Calculated properties

We ran harmonic transition-state theory on r²SCAN+rVV10//rev-vdW-DF2 on the reaction Mo(CH2CHCH2)Cp(CO)2* + O* → Mo(CH2CHCH2)Cp(CO)* + CO2* on Mo(110) (remark: the same calculation in rev-vdW-DF2 missed its lab check on barriers) and found that its common logarithm of the rate constant of the forward reaction in s⁻¹ per site, at 200 °C and unit coverages is -7.4, its common logarithm of the rate constant of the forward reaction in s⁻¹ per site, at 300 °C and unit coverages is -3.7, its common logarithm of the rate constant of the forward reaction in s⁻¹ per site, at 400 °C and unit coverages is -1.2 and its log10 of the backward rate constant in site⁻¹ s⁻¹ at 300 °C and unit coverages is 9.4.
We ran rev-vdW-DF2//r²SCAN+rVV10 on the reaction Ru(PhEt)(Et-chd) → Ru(PhEt)* + Et-chd (Ru(PhEt)(Et-chd) = (1-ethyl-1,4-cyclohexadiene)(ethylbenzene)ruthenium) at a full inhibitor layer of acetylacetone (enol) (bound by Hacac + NH2* → C5H7O2* + NH3; 3.4 per nm²), less one molecule per cell, on a-Si₃N₄ with 4.3 NH₂/nm² and 4.3 NH/nm² (1.16 nm² supercell) (remark: not checked against measurements; from a constrained structure, not a true saddle; its edge-sharing tetrahedra may be unusually reactive; one patch of a glass that a learned potential made; the slab has a lower form) and found that its apparent barrier (transition state vs. separated reactants) is 0.36 eV, its activation energy from the adsorbed state is 1.08 eV and its E_TS(inhibited) − E_TS(uninhibited), each at its best site is -1.14 eV.
When the removal of one surface atom as SiF4(g) on α-cristobalite SiO₂(101) slab with 3.7 HF nm⁻² adsorbed on its F-covered face (initially 4.9 F nm⁻²) (1.63 nm² surface cell) is calculated with r²SCAN+rVV10 (remark: not checked against measurements; a rebuilt layer, which a real surface needn't reach; an upper bound), the energy of removal at the most favourable site found, using surface ligands where any are needed is 2.30 eV.
When indium on a lattice site paired with interstitial carbon (In_Si–Cᵢ) in elemental silicon (q = -1) is calculated with DFT (r2SCAN) (remark: such values missed their lab check; one k-point can split like atoms by about 0.3 eV; the frozen core may make Si's shifts 10 to 20% too large), the initial-state ΔBE(Si 2p) vs. defect-free crystal (single atom at r = 1.2 Å from defect center) is -0.25 eV, the initial-state ΔBE(Si 2p) vs. defect-free crystal (single atom at r = 1.6 Å from defect center) is -0.21 eV, the initial-state ΔBE(Si 2p) vs. defect-free crystal (single atom at r = 3.0 Å from defect center) is -0.37 eV, the initial-state ΔBE(Si 2p) vs. defect-free crystal (single atom at r = 3.1 Å from defect center) is -0.36 eV, the initial-state chemical shift of the Si 2p binding energy with respect to the defect-free host, averaged over 2 atoms located 3.3 Å from the center of the defect is -0.40 eV and the initial-state chemical shift of the Si 2p binding energy with respect to the defect-free host, averaged over 2 atoms located 3.6 Å from the center of the defect is -0.69 eV.
When adsorbed layer of N atoms on Si-terminated NbSi₂(101̄2) (surface cell area 1.53 nm²) is calculated with r²SCAN+rVV10//rev-vdW-DF2 (remark: not checked against measurements), the ΔE_f per adsorbate at 0.7 nm^-2 vs. N₂(g), mean is -1.27 eV.
When HfO₂ in space group Pca2₁ (No. 29) (biaxial strain +2% in the (011) film plane, domain-wall-free switching through Pbcm with oxygen anions penetrating the cation planes) is calculated with DFT (r2SCAN) (remark: not checked against measurements), the polarization switching barrier is 179.8 meV per formula unit and the P_s along c (ΔP/2) is 73.3 μC/cm2.
When the gas-phase ion-pair dissociation e⁻ + CBrI → CBr⁺ + I⁻ + e⁻ is calculated with PBE0-D3(BJ)//ωB97X-D3(BJ) (remark: not checked against measurements), the 0 K thermochemical threshold energy is 8.04 eV.
We ran DFT (r2SCAN) on an In atom (with a share of the trapped electrons; neighbours O at 2.16, 2.16 and 2.17 Å; nearest metal Ga at 2.75 Å; 1.55 Å from the defect) at an O vacancy (charge 0; the missing O was bonded to 1 In and 2 Ga; nearest metals In at 1.6 Å, Ga at 1.7 Å, Ga at 2.1 Å, Ga at 3.5 Å and Ga at 3.7 Å) in amorphous indium gallium zinc oxide with an atomic ratio of In:Ga:Zn = 1:2:1 (remark: such values missed their lab check, which had only other elements; a learned potential made the glass) and found that its ¹¹⁵In nuclear quadrupole coupling constant (C_Q) is -380 MHz and its η_Q is 0.36.
We ran DFT (r2SCAN) on an In atom (bonded to 5 O; 3.50 Å from the defect) at interstitial H (charge +1; as a hydroxyl; nearest metals Zn at 2.5 Å, Zn at 2.5 Å, In at 2.8 Å, Zn at 3.4 Å and In at 3.5 Å) in amorphous InGaZnO4 of low density (5.53 g/cm³) (remark: such values missed their lab check, which had only other elements; a learned potential made the glass; the sign means little, as η is near 1) and found that its ¹¹⁵In nuclear quadrupole coupling constant (C_Q) is -229 MHz and its η_Q is 0.91.
We ran DFT (PBEsol) on diffusion of the Al vacancy in bulk CsCl-type IrAl (remark: not checked against measurements) and found that its barrier to migration is 2.45 eV.
When the decomposition of surface-bound CH₂NH₂ to surface-bound CH₂ and NH₂ on silicon-terminated Mo₃Si(110) is calculated with r²SCAN+rVV10//rev-vdW-DF2 (remark: not checked against measurements), the Δ_rE for separately adsorbed species is -0.24 eV.
When gaseous CF3CF2CHF2 (name: 1,1,1,2,2,3,3-heptafluoropropane) is calculated with PBE0-D3(BJ)//ωB97X-D3(BJ), the vertical IE is 12.61 eV and the adiabatic ionisation potential (AIP) is 11.54 eV.
When an O vacancy near the interface between monoclinic HfO₂(001) and amorphous SiO₂, HfO₂ on top (6.0 Å into the amorphous SiO2 from interface 1, total charge 0, reaction: Si-Si + a free H atom → Si• + H-Si, or a bridge of H) is calculated with hybrid DFT (HSE06) (remark: one path at one site in one model; not checked against measurements), the energy of the initial state relative to the neutral site alone and a free H atom is 0.05 eV, the energy of the transition state relative to the neutral site alone and a free H atom is 0.14 eV and the energy of the final state relative to the neutral site alone and a free H atom is -0.55 eV.
When monolayer HfSe2 on a polar monolayer of α-In2Se3-type Ga2Se3 (1×1 on 1×1 cells, the polar layer strained to fit, as the polar layer's dipole switches from away from HfSe2 to toward it) is calculated with r²SCAN+rVV10 (remark: not checked against measurements; rough, as the gap is nearly or fully closed), the change in total energy per unit area is 0.71 meV/Å^2, the change in the HfSe₂ conduction band edge measured from the polar layer's conduction band edge is -1.112 eV and the atom-averaged electrostatic potential shift, HfSe₂ minus polar layer is 1.238 V.
When the reaction cyclo[C(CH3)(O)CHCHCHCH]* → (MeCp)* + O* on Rh(111) is calculated with harmonic transition-state theory on r²SCAN+rVV10//rev-vdW-DF2 (remark: the same calculation in rev-vdW-DF2 missed its lab check on barriers; the slab's lower magnetic state isn't used), the log10 of the forward rate coefficient in s⁻¹ at 200 °C is 8.3, the log10 of the forward rate coefficient in s⁻¹ at 300 °C is 9.1, the log10 of the forward rate coefficient in s⁻¹ at 400 °C is 9.7 and the log10 of the backward rate constant in site⁻¹ s⁻¹ at 300 °C and unit coverages is -0.6.
We ran hybrid DFT (HSE06) on polar o-ZrO₂ with 6.25% of the cations replaced by Tb and 1.56% of the O sites left vacant as compensation (no applied stress, one SQS realization with cell contents Zr₃₀Tb₂O₆₃) (remark: not checked against measurements) and found that its unit-cell parameter a is 5.273 Å, its b is 5.083 Å and its lattice constant c is 5.121 Å.
When slip by 1/3[2-1-10] on (0001) in InP in P63mc (in the shuffle set) is calculated with DFT (r2SCAN), the magnitude of the slip displacement vector is 4.169 Å.
When initially bare AlN(10-10), after adsorbing 8.6 F per nm² (0.93 nm² cell) is calculated with HSE06//r²SCAN+rVV10 (remark: a rebuilt layer, which a real surface needn't reach), the energy of the highest occupied electronic state in the slab's upper half, with the vacuum level at zero is -7.51 eV and the lowest unoccupied state in the upper half of the slab, referenced to the vacuum level is -2.84 eV.
We ran ωB97X-D3(BJ) on gaseous BCl3(PH3)⁺ (doublet, in loosely held pieces, cation of: trichloro(phosphine)boron) (remark: DFT may falsely share the charge between the ion's pieces) and found that its q_Hirshfeld(B) is 0.19 e, its minimum Hirshfeld charge on a single Cl atom is 0.03 e, its maximum Hirshfeld atomic charge q_max(Cl) is 0.08 e, its spin population (Hirshfeld) of the boron atom is 0.01, its lowest spin population on an individual chlorine atom from Hirshfeld analysis is 0.01 and its maximum Hirshfeld net spin (α − β) at any one chlorine centre is 0.20.
We ran rev-vdW-DF2 on an adlayer of CH on the Si-terminated (111) surface of NiSi₂ (surface cell area 1.15 nm²) and found that its work function for an areal density of 0.9 adsorbates per nm² is 4.74 eV and its mean atoms-in-molecules (Bader) net charge per adsorbate at 0.9 per square nanometre is -1.45 e.
When gaseous Ru(allyl) (name: (allyl)ruthenium) is calculated with ωB97X-D3(BJ), the zero point energy (ZPE) is 1.905 eV.
We ran HSE06-D3(BJ)//r²SCAN+rVV10 on the reaction GaCl(g) + H* → GaHCl* (insertion in a surface bond) at a surface Ga atom on H-covered GaN(0001) surface (θ_H = 0.75 ML, cell area 1.05 nm²) (remark: not checked against measurements) and found that its activation barrier relative to the adsorbed state is 2.00 eV, its apparent activation energy (TS relative to the separated reactants) is 0.01 eV and its reverse activation energy is 1.92 eV.
We ran transition-state theory with Eckart tunneling on PW6B95-D3(BJ)//ωB97X-D3(BJ) on the ligand-exchange reaction MoOCl₄ + SiH₃N(CH₃)₂ → MoO(N(CH₃)₂)Cl₃ + SiH₃Cl in the gas phase (remark: not checked against measurements) and found that its common logarithm of the high-pressure limiting rate coefficient in cm³ molecule⁻¹ s⁻¹ at 100 °C is -18.4, its common logarithm of the high-pressure limiting rate coefficient in cm³ molecule⁻¹ s⁻¹ at 200 °C is -18.0, its common logarithm of the high-pressure limiting rate coefficient in cm³ molecule⁻¹ s⁻¹ at 300 °C is -17.7 and its common logarithm of the high-pressure limiting rate coefficient in cm³ molecule⁻¹ s⁻¹ at 400 °C is -17.4.
When (2,4-dimethylpentadienyl)(ethylcyclopentadienyl)ruthenium adsorbed on a full inhibitor layer of butanal (bound by butanal → C4H7O* + ½ H2; 3.8 per nm²), less one molecule per cell, on clean ruthenium (0001) surface (1.57 nm² supercell) is calculated with transition-state theory on r²SCAN+rVV10 (remark: not checked against measurements; with estimated vibrations), the Arrhenius E_a for molecular desorption at 250 °C is 0.64 eV, the log₁₀ of the Arrhenius prefactor for desorption of the intact molecule, in s⁻¹, at 250 °C is 18.9, the log10 of the first-order rate constant for molecular desorption in s⁻¹ at 150 °C is 11.2 and the log10 of the first-order rate constant for molecular desorption in s⁻¹ at 250 °C is 12.7.